First-principles data

a parallel bilayer of GaSe midway between AbbA BccB and AbbA CaaC stacking, sites lettered from the bottom, anions in capitals, doped by two symmetric gates, carriers at 300 K, atoms held fixed by LDA (remark: not checked against measurements) -> electronic free energy relative to AbbA BccB stacking with 3×10¹³ electrons per cm² 14.86 meV per unit cell